Formula	Case	Method	Remark	Result
Ce-substituted rutile TiO₂ (1 Ce_Ti per 8-f.u. cell)	stress-free, space group Cm, the ideal rutile cell's axes a ≤ b	PBEsol on r2SCAN+rVV10 geometries	not checked against measurements; its symmetry isn't settled	average BEC of O along a -2.84 e; average Z*_bb(O) -2.84 e; mean Z*_cc(O) -3.58 e
TiO₂ (anatase, 12 f.u.) with 4 of the Ti sites occupied by Al and 2 of the O sites vacant	lowest-energy arrangement identified, zero stress, space group C2/c, ideal anatase cell setting with a ≤ b	PBEsol on r2SCAN+rVV10 geometries	not checked against measurements	average BEC of O along a -2.47 e; average Z*_bb(O) -2.30 e; mean Z*_cc(O) -2.49 e
rutile TiO2 with 1 Ge for Ti in 16 formula units	stress-free, space group Fmmm, the ideal rutile cell's axes a ≤ b	PBEsol on r2SCAN+rVV10 geometries	not checked against measurements	average BEC of O along a -3.03 e; average Z*_bb(O) -3.03 e; mean Z*_cc(O) -3.68 e
SrTiO₃ (perovskite)	(001) epilayer on LaNiO₃ with no strain relaxation, I4cm structure, pseudocubic coordinates with a ≤ b	PBEsol on r2SCAN+rVV10 geometries	not checked against measurements	average BEC of O along a -3.24 e; average Z*_bb(O) -3.24 e; mean Z*_cc(O) -2.87 e
(110)-stacked superlattice of SrO and BaO, both in the sodium chloride structure	2 and 1 cation planes in turn, stress-free, space group Immm, pseudocubic axes a ≤ b	PBEsol on r2SCAN+rVV10 geometries	not checked against measurements	average BEC of O along a -2.55 e; average Z*_bb(O) -2.55 e; mean Z*_cc(O) -2.57 e
perovskite CaTiO₃ with 1 substitutional Ti_Ca and 1 V_Ca in 8 formula units	lowest arrangement found, stress-free, space group Pmm2, pseudocubic axes a ≤ b ≤ c	PBEsol on r2SCAN+rVV10 geometries	not checked against measurements	average BEC of O along a -3.05 e; average Z*_bb(O) -3.02 e; mean Z*_cc(O) -2.63 e
Ruddlesden-Popper form of Sr₂HfO₄	(001) film under -2% biaxial strain, Pbca, axes of the ideal Ruddlesden-Popper cell with a ≤ b	PBEsol on r2SCAN+rVV10 geometries	not checked against measurements	average BEC of O along a -2.59 e; average Z*_bb(O) -2.59 e; mean Z*_cc(O) -2.57 e
rutile TiO2 with 1 Al for Ti and 1 interstitial H in 8 formula units	lowest arrangement found, (101) film clamped to the lattice of MoO2, space group P1, the ideal rutile cell's axes	PBEsol on r2SCAN+rVV10 geometries	not checked against measurements; for one orientation of the dopants	average BEC of O along a -2.48 e; average Z*_bb(O) -2.53 e; mean Z*_cc(O) -3.25 e; average BEC of H along a 0.62 e; average Z*_bb(H) 0.58 e; mean Z*_cc(H) 0.48 e
rutile TiO₂ with 2 Ti replaced by La and 1 oxygen vacancy in a supercell of 12 formula units	space group P1, lowest-energy configuration sampled, fully relaxed at zero pressure, a ≤ b in the parent rutile frame	PBEsol on r2SCAN+rVV10 geometries	not checked against measurements; the rutile cell is probably only metastable; the rutile cell is partly reconstructed; the rutile cell can't hold a distortion that may lower it	average BEC of O along a -2.65 e; average Z*_bb(O) -2.85 e; mean Z*_cc(O) -2.98 e
Mg-doped anatase TiO₂ with 1 Mg substituting for Ti and 1 oxygen vacancy per 8 formula units	energetically most favorable arrangement found, no external stress, Cm space group, axes of the anatase parent cell with a ≤ b	PBEsol on r2SCAN+rVV10 geometries	not checked against measurements; the anatase cell is probably only metastable	average BEC of O along a -3.06 e; average Z*_bb(O) -2.62 e; mean Z*_cc(O) -2.74 e
Ti-site co-substituted SrTiO₃ perovskite (1 In + 1 Ta, 4-f.u. cell)	lowest-energy configuration found, zero stress, space group P1, pseudocubic axes with a ≤ b ≤ c	PBEsol on r2SCAN+rVV10 geometries	not checked against measurements	average BEC of O along a -2.78 e; average Z*_bb(O) -2.79 e; mean Z*_cc(O) -2.87 e
TiO₂ in the rutile structure with La on 1 of the Ti sites and H on 1 of the interstitial sites in 16 formula units	space group P1, lowest-energy configuration sampled, fully relaxed at zero pressure, a ≤ b in the parent rutile frame	PBEsol on r2SCAN+rVV10 geometries	not checked against measurements; the rutile cell is partly reconstructed; the rutile cell can't hold a distortion that may lower it	average BEC of O along a -2.93 e; average Z*_bb(O) -2.94 e; mean Z*_cc(O) -3.51 e; average BEC of H along a 0.86 e; average Z*_bb(H) 0.53 e; mean Z*_cc(H) 0.41 e
La/Sc co-doped SrTiO₃ perovskite (4 La replacing Sr and 4 Sc replacing Ti per 8 f.u.)	P1, one SQS, σ_ij = 0, pseudocubic frame with a ≤ b ≤ c	PBEsol on r2SCAN+rVV10 geometries	not checked against measurements	average BEC of O along a -2.83 e; average Z*_bb(O) -2.84 e; mean Z*_cc(O) -2.91 e
perovskite SrTiO3 with 1 Ga for Ti and 1 Nb for Ti in 8 formula units	lowest arrangement found, stress-free, space group P1, pseudocubic axes a ≤ b ≤ c	PBEsol on r2SCAN+rVV10 geometries	not checked against measurements	average BEC of O along a -3.05 e; average Z*_bb(O) -3.05 e; mean Z*_cc(O) -3.10 e
perovskite SrTiO3 with 2 interstitial H and 1 Sr vacancy in 4 formula units	lowest arrangement found, stress-free, space group Cm, pseudocubic axes a ≤ b ≤ c	PBEsol on r2SCAN+rVV10 geometries	not checked against measurements	average BEC of O along a -3.01 e; average Z*_bb(O) -2.75 e; mean Z*_cc(O) -2.54 e; average BEC of H along a 0.35 e; average Z*_bb(H) 0.38 e; mean Z*_cc(H) 0.38 e
rutile TiO₂ with 2 Ti replaced by Ga and 1 oxygen vacancy in a supercell of 16 formula units	most stable of the configurations tested, unstressed, monoclinic Cm, axes as in ideal rutile with a ≤ b	PBEsol on r2SCAN+rVV10 geometries	not checked against measurements	average BEC of O along a -2.82 e; average Z*_bb(O) -2.82 e; mean Z*_cc(O) -3.49 e
SrTiO₃ (perovskite)	(111) film at +2% biaxial strain, space group Cc, pseudocubic axes a ≤ b ≤ c	PBEsol on r2SCAN+rVV10 geometries	not checked against measurements; functionals give different space groups	average BEC of O along a -3.03 e; average Z*_bb(O) -3.08 e; mean Z*_cc(O) -3.09 e
Dy-doped anatase TiO₂ with 2 Dy substituting for Ti and 1 oxygen vacancy per 12 formula units	most stable configuration found, fully relaxed cell, P1 symmetry, ideal anatase axes with a ≤ b	PBEsol on r2SCAN+rVV10 geometries	not checked against measurements; the anatase cell is partly reconstructed	average BEC of O along a -2.80 e; average Z*_bb(O) -2.62 e; mean Z*_cc(O) -2.79 e
Ga/Cl co-substituted rutile TiO₂ (2 Ti-site Ga and 2 O-site Cl per 8 f.u.)	most stable of the configurations tested, unstressed, monoclinic Cm, axes as in ideal rutile with a ≤ b	PBEsol on r2SCAN+rVV10 geometries	not checked against measurements	average BEC of O along a -2.47 e; average Z*_bb(O) -2.47 e; mean Z*_cc(O) -3.15 e; average BEC of Cl along a -1.34 e; average Z*_bb(Cl) -1.34 e; mean Z*_cc(Cl) -1.27 e
rutile TiO₂ with 2 Ti replaced by Al and 1 oxygen vacancy in a supercell of 8 formula units	most stable configuration found, (101)-oriented film at 50% of the strain needed to lattice-match MoO₂, P1 symmetry, axes of the ideal rutile cell	PBEsol on r2SCAN+rVV10 geometries	not checked against measurements	average BEC of O along a -2.39 e; average Z*_bb(O) -2.47 e; mean Z*_cc(O) -3.01 e
TiO₂ in the rutile structure with Be on 1 of the Ti sites and H on 2 of the interstitial sites in 16 formula units	space group P1, lowest-energy configuration sampled, fully relaxed at zero pressure, a ≤ b in the parent rutile frame	PBEsol on r2SCAN+rVV10 geometries	not checked against measurements; the rutile cell is partly reconstructed; the rutile cell can't hold a distortion that may lower it	average BEC of O along a -2.85 e; average Z*_bb(O) -2.91 e; mean Z*_cc(O) -3.44 e; average BEC of H along a 0.69 e; average Z*_bb(H) 0.78 e; mean Z*_cc(H) 0.67 e
(100)-oriented anatase TiO₂/SiO₂ superlattice	1 and 1 cation planes in turn, stress-free, space group P21/m, the ideal anatase cell's axes	PBEsol on r2SCAN+rVV10 geometries	not checked against measurements	average BEC of O along a -2.32 e; average Z*_bb(O) -2.43 e; mean Z*_cc(O) -2.10 e
rutile TiO₂/ZrO₂ (101) superlattice	1/1 cation-layer stacking, stress-free Pc structure, axes of the ideal rutile cell	PBEsol on r2SCAN+rVV10 geometries	not checked against measurements	average BEC of O along a -2.78 e; average Z*_bb(O) -2.90 e; mean Z*_cc(O) -3.38 e
CaTiO₃ (perovskite)	(001) epilayer on LaNiO₃ with no strain relaxation, P21/m structure, pseudocubic coordinates with a ≤ b	PBEsol on r2SCAN+rVV10 geometries	not checked against measurements	average BEC of O along a -3.14 e; average Z*_bb(O) -3.14 e; mean Z*_cc(O) -3.14 e
Ruddlesden-Popper form of Sr₄Ti₃O₁₀	(001) film at -0.5% biaxial strain, space group Cmce, the ideal Ruddlesden-Popper cell's axes a ≤ b	PBEsol on r2SCAN+rVV10 geometries	not checked against measurements	average BEC of O along a -3.14 e; average Z*_bb(O) -3.14 e; mean Z*_cc(O) -2.90 e
TiO₂ in the rutile structure with Al on 1 of the Ti sites and H on 1 of the interstitial sites in 8 formula units	most stable configuration found, (101)-oriented film pseudomorphic on IrO₂, P1 symmetry, axes of the ideal rutile cell	PBEsol on r2SCAN+rVV10 geometries	not checked against measurements; for one orientation of the dopants	average BEC of O along a -2.92 e; average Z*_bb(O) -2.75 e; mean Z*_cc(O) -3.31 e; average BEC of H along a 0.61 e; average Z*_bb(H) 0.88 e; mean Z*_cc(H) 0.42 e
Be-substituted rocksalt MgO (4 Be_Mg per 16-f.u. cell)	(001)-oriented film, +2% biaxial epitaxial strain, one SQS supercell, P1 symmetry, a_pc ≤ b_pc	PBEsol on r2SCAN+rVV10 geometries	not checked against measurements	average BEC of O along a -1.95 e; average Z*_bb(O) -1.95 e; mean Z*_cc(O) -1.94 e
anatase TiO₂:Ga,Ta (4 Ga and 4 Ta at Ti sites, 8-formula-unit cell)	lowest-energy arrangement identified, zero stress, space group P2/c, ideal anatase cell setting with a ≤ b	PBEsol on r2SCAN+rVV10 geometries	not checked against measurements	average BEC of O along a -2.44 e; average Z*_bb(O) -2.44 e; mean Z*_cc(O) -2.35 e
PbTiO₃ (perovskite)	orthorhombic Amm2 film, (001) epitaxy, isotropic in-plane strain +1%, pseudocubic b ≥ a	PBEsol on r2SCAN+rVV10 geometries	not checked against measurements	average BEC of O along a -3.13 e; average Z*_bb(O) -3.13 e; mean Z*_cc(O) -3.38 e
Zr-alloyed anatase TiO₂ with 1 Zr on the Ti sublattice per 8 formula units	(101) film coherently strained by 0% in plane, P4̄2m, crystal frame of undistorted anatase	PBEsol on r2SCAN+rVV10 geometries	not checked against measurements	average BEC of O along a -3.21 e; average Z*_bb(O) -3.21 e; mean Z*_cc(O) -2.80 e
Hf-substituted rutile TiO₂ (2 Hf_Ti per 8-f.u. cell)	single quasi-random cell, stress σ = 0, SG P1, a ≤ b (ideal rutile axes)	PBEsol on r2SCAN+rVV10 geometries	not checked against measurements	average BEC of O along a -2.93 e; average Z*_bb(O) -2.93 e; mean Z*_cc(O) -3.57 e
(111)-stacked superlattice of MgO and BeO, both in the sodium chloride structure	repeated bilayers of 4 and 2 cation planes, free of stress, P1 symmetry, pseudocubic axes a, b, c from shortest to longest	PBEsol on r2SCAN+rVV10 geometries	not checked against measurements; the rock-salt cell is partly reconstructed; functionals give different space groups	average BEC of O along a -1.90 e; average Z*_bb(O) -1.90 e; mean Z*_cc(O) -1.94 e